Q: What does r²SCAN+rVV10 give for a single indium atom supported on bare m-ZrO₂(1̄11)?
A: The nearest-neighbor O distance at the saddle point of the minimum-barrier hop is 2.43 Å, the zTS − z_top(clean) for the lowest-barrier hop is 1.39 Å, the Bader charge in the transition state (TS) of the easiest hop is 0.26 e and the absolute Hirshfeld spin moment of the adatom at the saddle point of the easiest hop is 0.48 μB.